With r2SCAN, we obtain for an O atom (bonded to 2 In and 2 Ga; 2.87 Å from the defect) at an O vacancy holding one H (charge -1; as H on metal; the missing O was bonded to 2 Ga and 1 Zn; nearest metals Zn at 1.6 Å, Ga at 1.8 Å, Ga at 1.9 Å, Zn at 3.2 Å and In at 3.3 Å) in a-InGaZnO4 (remark: not checked against measurements; a learned potential made the glass; it may ionize in a larger cell; metals trap two of the electrons, and in HSE06 such forms are almost never as stable as charge +1; without the cell's charged background, about 0.2 eV higher per unit of positive charge; with the core hole its sign may differ) an initial-state contribution to the O 1s binding energy shift from the average over O atoms in the defect-free film of 0.59 eV and an O 1s binding energy shift in the initial-state approximation, relative to the same atom without the defect of 0.06 eV.